DFT results

Cd3Nd (Fm-3m) | PBEsol (remark: not the ground state) | mass density 8.648 g/cm^3 | mean nearest-neighbour distance 3.108 Å | unit-cell edge length a 7.178 Å | average bond length from Cd to its 8 closest atoms 3.108 Å [experiment: a = 7.182 Å (probably Fe3Al type (D0_3), originally reported as B32 structure)]
RbSnH (No. 40) | PBEsol | mass density 3.855 g/cm^3 | mean nearest-neighbour distance 2.116 Å | unit-cell edge length a 4.722 Å | b-axis lattice constant 13.48 Å | lattice constant c 5.555 Å | mean Rb-site bond distance (CN = 2) 2.731 Å
ordered Sn2Te2.5S0.5 (No. 12) | rVV10 | mass density 5.975 g/cm^3 | mean nearest-neighbour distance 3.005 Å | unit-cell edge length a 21.25 Å | b-axis lattice constant 4.258 Å | lattice constant c 7.452 Å | cell angle beta (conventional cell) 109.4 deg
Pt4TeS3Se4 (No. 8) | r²SCAN+D3(BJ) | mass density 8.799 g/cm^3 | mean nearest-neighbour distance 2.454 Å | unit-cell edge length a 10.54 Å | b-axis lattice constant 7.385 Å | lattice constant c 8.285 Å | cell angle beta (conventional cell) 129.4 deg
MgBiSbF8 (No. 8) | r²SCAN+D3(BJ) | mass density 5.457 g/cm^3 | mean nearest-neighbour distance 2.021 Å | unit-cell edge length a 9.526 Å | b-axis lattice constant 7.078 Å | lattice constant c 4.843 Å | cell angle beta (conventional cell) 109.1 deg
Cu7AgO4 (No. 12) | r2SCAN | mass density 6.247 g/cm^3 | mean nearest-neighbour distance 1.874 Å | unit-cell edge length a 14.19 Å | b-axis lattice constant 3.668 Å | lattice constant c 7.199 Å | cell angle beta (conventional cell) 118.9 deg
TaTiSi2As2 (No. 99) | r2SCAN | mass density 7.588 g/cm^3 | mean nearest-neighbour distance 2.597 Å | unit-cell edge length a 3.480 Å | lattice constant c 7.858 Å | mean Ti-site bond distance (CN = 9) 2.663 Å
MnVCo6In4 (C2/m) | PBEsol | mass density 9.406 g/cm^3 | mean nearest-neighbour distance 2.488 Å | unit-cell edge length a 8.480 Å | b-axis lattice constant 6.033 Å | lattice constant c 6.691 Å | cell angle beta (conventional cell) 108.6 deg
Sr2CdI6 (No. 12) | r²SCAN+rVV10 | mass density 4.568 g/cm^3 | mean nearest-neighbour distance 3.129 Å | b-axis lattice constant 4.546 Å | lattice constant c 10.63 Å | cell angle beta (conventional cell) 102.2 deg | mean Cd-site bond distance (CN = 6) 3.049 Å
Cs2HgPbSe4 (No. 82) | HSE06 | mass density 5.386 g/cm^3 | mean nearest-neighbour distance 2.902 Å | unit-cell edge length a 8.144 Å | lattice constant c 9.200 Å | mean Pb-site bond distance (CN = 4) 2.637 Å
MnReRh4Al6 (No. 139) | r2SCAN | mass density 8.389 g/cm^3 | mean nearest-neighbour distance 2.584 Å | unit-cell edge length a 4.199 Å | lattice constant c 18.30 Å | average bond length from Mn to its 8 closest atoms 2.625 Å | average bond length from Re to its 8 closest atoms 2.625 Å
Rb3AgBr2 (I4/mmm) | HSE06 | mass density 3.213 g/cm^3 | mean nearest-neighbour distance 3.494 Å | unit-cell edge length a 5.032 Å | lattice constant c 21.39 Å | mean Rb-site bond distance (CN = 6) 3.561 Å
Na2LiSe3 (No. 8) | r2SCAN | mass density 3.144 g/cm^3 | mean nearest-neighbour distance 2.608 Å | unit-cell edge length a 8.143 Å | b-axis lattice constant 15.18 Å | lattice constant c 5.652 Å | cell angle beta (conventional cell) 118.8 deg
TaW2S2Se4 (No. 156) | r²SCAN+rVV10 | mass density 8.428 g/cm^3 | mean nearest-neighbour distance 2.503 Å | unit-cell edge length a 3.347 Å | lattice constant c 18.86 Å | mean W-site bond distance (CN = 6) 2.518 Å
Ca3La3Rh3PdPt2 (No. 5) | r2SCAN | mass density 7.964 g/cm^3 | mean nearest-neighbour distance 2.867 Å | unit-cell edge length a 9.295 Å | b-axis lattice constant 11.17 Å | lattice constant c 5.781 Å | cell angle beta (conventional cell) 111.2 deg
HgGaAlTe2Se2 (No. 5) | r2SCAN | mass density 5.696 g/cm^3 | mean nearest-neighbour distance 2.521 Å | unit-cell edge length a 8.392 Å | b-axis lattice constant 11.29 Å | lattice constant c 6.011 Å | cell angle beta (conventional cell) 133.3 deg